Computed values

[RPBE on r²SCAN geometries] Sb substituting for Ta in amorphous Ru50Ta50, sample mean, one value per site (remark: not checked against measurements; a learned potential made the glass; only 2 sites gave a value; sites were chosen for an easy hop of the host's atom): migration barrier into a neighboring Ta vacancy = 0.39 eV